With PET-OMat-S (machine-learned potential), we obtain for the (10-10) Na$_{3}$Ba$_{3}$AsSb$_{2}$ surface in P-62m, #189 (21.6 Å thick layer) a surface energy of 0.49 J/m².
With r2SCAN+SOC, we obtain for the (100) surface of HfNb5C4 in C2/m (13.2 Å film) a surface energy of 2.26 J/m².
With MACE-MPA-0 (machine-learned potential), we obtain for the (11-20) YSiO surface in R-3m, #166 (5.6 Å thick layer) a surface energy of 1.09 J/m².
Calculations on the (001) B-tantalum(V) oxide surface (13.4 Å thick layer) with DFT (LDA) (remark: doubtful: it includes the strain energy of another functional's geometry) yield a surface energy of 1.91 J/m².